Calculated properties

According to PBE0-D3(BJ)/SMD//B3LYP-D4 with 12 explicit outer waters, the complexation reaction [GaCl3(H2O)] + Cl⁻ ⇌ [GaCl4]⁻ + H2O in aqueous solution (remark: the same calculation in ωB97M-V/SMD missed its lab check; the method's mean absolute error on like measurements is 2.2 log units) has a log10 K_assoc at T = 25 °C of -4.1.